Task: estimate the MACE-MPA-0 (machine-learned potential) result for manganese substituting for vanadium (Mn_V) in Fe₂VN₃ in P3m1 (1 out of 4).
Answer: substitution energy 1.1 eV

Task: estimate the PBE+D3(BJ) result for alpha-AuSe.
Answer: a 11.79 Å, b lattice parameter 3.794 Å, lattice parameter c 8.389 Å, mass per unit volume 9.950 g/cm3, average nearest-neighbor distance ⟨d_NN⟩ 2.475 Å and angle between the a and c axes of the conventional cell 100.9 degrees